Computed values

| compound | system | method | remark | initial-state Zn 1s binding energy relative to the average for zinc in the defect-free film [eV] | initial-state Zn 1s core-level binding energy shift relative to the same atom in the defect-free structure [eV] |
|---|---|---|---|---|---|
| non-crystalline In–Ga–Zn oxide with [In]:[Ga]:[Zn] = 2:1:3 | Zn atom (bonded to 4 O; 3.69 Å from the defect) at interstitial H (charge -1; as a hydroxyl; nearest metals Zn at 2.5 Å, Zn at 2.6 Å, Zn at 2.6 Å, Ga at 2.7 Å and In at 2.7 Å) | r²SCAN | not checked against measurements; a learned potential made the glass; it may ionize in a larger cell; metals trap two of the electrons, and in HSE06 such forms are almost never as stable as charge +1; without the cell's charged background, about 0.2 eV higher per unit of positive charge; with the core hole its sign may differ | 0.09 | 0.08 |
| non-crystalline In–Ga–Zn oxide with [In]:[Ga]:[Zn] = 5:1:3 | Zn atom (bonded to 4 O; 3.16 Å from the defect) at an O vacancy with one H 3.0 Å away (charge -1; as H on metal; the missing O was bonded to 1 Ga and 2 Zn; the metals nearest to the vacant site are Ga at 1.6 Å, Zn at 1.7 Å, Zn at 2.0 Å, Zn at 3.0 Å and Zn at 3.2 Å) | r²SCAN | not checked against measurements; a learned potential made the glass; it may ionize in a larger cell; metals trap two of the electrons, and in HSE06 such forms are almost never as stable as charge +1; without the cell's charged background, about 0.2 eV higher per unit of positive charge; with the core hole its sign may differ | 0.35 | -0.06 |
| amorphous oxide of In and Zn in the atomic ratio 1:5 | Zn atom (bonded to 4 O; 2.12 Å from the defect) at an O vacancy (charge +2; the missing O was bonded to 4 Zn; nearest metals Zn at 1.9 Å, Zn at 1.9 Å, Zn at 2.1 Å, Zn at 2.3 Å and Zn at 3.4 Å) | r²SCAN | not checked against measurements; a learned potential made the glass; includes a lasting rearrangement of the glass; without the cell's charged background, about 0.2 eV higher per unit of positive charge; with the core hole its sign may differ | -0.04 | -0.19 |